Computed values

ordered Zr0.25Ti0.75S2 [R-3m] was studied in CAM-B3LYP (remark: doubtful: it includes the strain energy of another functional's geometry), where its energy of mixing from TiS2 and ZrS2 in the Fd-3m structure equals 10.80 meV/atom.
Within SCAN, ordered Zr0.75Ti0.25S2 [R-3m] (remark: doubtful: it includes the strain energy of another functional's geometry) is found to have an energy of mixing from TiS2 and ZrS2 in the Fd-3m structure of 11.15 meV/atom.